| Formula | Space group | Case | Functional | Result |
|---|---|---|---|---|
| ordered Cd0.5Zn0.5O (010) | Cm, #8 | 6.8 Å slab | GGA-PBEsol | electron affinity (EA) 5.05 eV |
| CaCl2-type SiO2 | Pnnm | under +0.8% of biaxial strain in the (100) plane | GGA-PBEsol | a-axis length 4.165 Å; b 4.228 Å; lattice parameter c 2.705 Å |
| BaCl2 | - | (001) surface slab, ≈9 Å thick, Cl → I substitution at the outermost Cl sites | GGA-PBEsol | ionisation energy 6.46 eV |
| LiGaSeS | Cm | - | PBE+D3 | theoretical VBM–CBM gap 0.18 eV |